Calculated properties

LiFeNbO4 (lithium iron niobium oxide) (space group Imma) by LDA => lattice parameter a 5.806 Å, lattice parameter b 6.081 Å, cell length c 8.480 Å, mass per unit volume 4.874 g/cm^3, ⟨d_NN⟩ 1.976 Å
CuInO2 (copper indium oxide) (space group P4mm), external pressure of 8 GPa by TPSS => electronic DOS in a window of about ±0.2 eV centered on the Fermi energy 0.269 states/eV per atom, average v_F 6.067 10⁵ m/s
Fe3Li2O8Sb (space group Cc) by PBE+U => lattice parameter a 6.001 Å, lattice parameter b 10.38 Å, cell length c 9.731 Å, β (conventional cell) 90.00 degrees
CMgSeSn (space group R3m) by PBEsol => lattice parameter a 3.847 Å, cell length c 20.23 Å, mass per unit volume 4.496 g/cm^3, ⟨d_NN⟩ 2.249 Å, min. Sn–1NN distance 2.016 Å, longest center-to-vertex distance in the Sn coordination polyhedron 2.016 Å
In4YSc3N8 (indium yttrium scandium nitride) (space group P3m1), biaxial ε_∥ = -3%, (11-20) plane by r2SCAN => (11-20) out-of-plane strain 3.512 %
WMoS2Te2 (space group P-6m2) by PBE+D3(BJ) => formation energy per atom -0.46 eV/atom
orthorhombic S2Si by HSE06@PBE => calculated minimum direct band gap 4.125 eV
ordered W0.5Mo0.5O3, 2D sheet, uniaxial ΔL/L_0 = +1% along the in-plane direction orthogonal to a shortest lattice vector by PBE (remark: doubtful) => valence band maximum below the vacuum level 8.82 eV
ordered PbZr0.5Hf0.5O3 (space group P4mm), biaxial ε_∥ = +1%, (001) plane by PBE => reciprocal of the direction-averaged inverse hole effective mass 0.679 mₑ, elastic strain energy 1.875 meV/atom, avg. in-plane stress (+ = tension) 2.267 GPa
sphalerite-type CdSe, biaxial ε_∥ = -1.5%, (111) plane by PBE+D3(BJ) => elastic strain energy 3.277 meV/atom, avg. in-plane stress (+ = tension) -1.204 GPa
Li-Hf-Zr compound LiHfZr2 (space group Pmm2), external pressure of 3 GPa by PBE => calculated band-gap energy 0.00 eV
H2PbFe2As2O10 (space group C2/m) by WC => magnetic moment per atom 0.53 μ_B/atom
BaLaO6PPb (space group F-43m), biaxial ε_∥ = +2%, (001) plane by CHGNet 0.3.0 (machine-learned potential) => atomic volume 14.3 Å³ per atom
AlB3N4 (space group P-6m2), external pressure of 6 GPa by GFN1-xTB (tight binding) => atomic volume 9.5 Å³ per atom
alpha-MnS (space group Fm-3m), biaxial ε_∥ = -1.2%, (001) plane by MACE-MPA-0 (machine-learned potential) (remark: not the ground state) => elastic strain energy 1.975 meV/atom, avg. in-plane stress (+ = tension) -1.640 GPa
Al-Cu compound Al2Cu (space group P-3m1), +0.5% [1-100] uniaxial strain by PBEsol => lowest zone-center optical phonon frequency (negative if imaginary) 159.4 cm-1
SnSiO4 (space group P21) by HSE06@PBE => calculated minimum direct band gap 4.810 eV
BaPbSn2O6 (space group P4/mmm), -0.5% uniaxial strain along [001] by r2SCAN => average transverse strain 0.122 %
zinc blende Sn0.5Ge0.5 by PW91 => Voigt–Reuss–Hill shear modulus 28.83 GPa, Hill-averaged Young's modulus 71.56 GPa, elastic stiffness constant C11 73.61 GPa, elastic stiffness constant C12 32.34 GPa, elastic stiffness constant C44 36.06 GPa
Eu-Sn compound EuSn3 (space group P4/mmm) by r2SCAN => atomic volume 26.9 Å³ per atom
In2NP (space group R3m), biaxial ε_∥ = +1%, (0001) plane by PBE => atomic volume 21.3 Å³ per atom
antifluorite Na2O, +1.2% [111] uniaxial strain by PET-OMat-S+D3(BJ) (machine-learned potential) => elastic strain energy 0.402 meV/atom, applied uniaxial stress (σ > 0 for tension) 0.786 GPa
TaNbO5 (tantalum niobium oxide) (space group Pm), +2% [100] uniaxial strain by PBEsol (remark: doubtful) => reciprocal of the direction-averaged inverse hole effective mass 2.044 mₑ
AlAsIn2P2 (space group P3m1), external pressure of 2 GPa by HSE06 => calculated minimum direct band gap 1.520 eV